Calculated properties

We ran DFT (r2SCAN) on LaTaC2 (R-3m) and found that its formation energy is -0.4 eV per atom.

When ZrAl2Ga (I4/mmm) is calculated with DFT (r2SCAN) (remark: without LO-TO splitting), the highest zone-center phonon frequency is 304 cm⁻¹.

When Zr2HfNbSe8 (C2/m) is calculated with rVV10, the volume is 25 Å³ per atom.

We ran r2SCAN+D3(BJ) on BeHgGe2P4 (I-4) (remark: doubtful: it includes the strain energy of another functional's geometry) and found that its formation energy is -0.1 eV per atom.